coincidence interface of tetragonal MoSi2(110) with bcc Ta(110), 3:7 interface supercell, azimuthal rotation 24.7°, misfit strain of 1.4% and -3.1% taken up by Ta | DFT-r2SCAN (remark: an idealized interface) | d<sub>min</sub>(Mo-Ta) across the interface: 2.72 Å | d<sub>min</sub>(Si-Ta) across the interface: 2.63 Å
diamond cubic silicon [Fd-3m], H–Au complex (H<sub>i</sub>–Au<sub>Si</sub>), charge +1, spin 1/2, about C1 symmetry, nucleus: Si with 3 Si at 2.32 to 2.39 Å and 1 Au at 2.36 Å, 4.01 Å from the atom with the most spin | DD-PBE0 on HSE06 geometries (remark: the isotropic part lacks core polarization) | ²⁹Si Fermi contact term: -7.58 MHz | silicon-29 dipolar hyperfine coupling constant (A∥ − A<sub>iso</sub>)/2: -6.41 MHz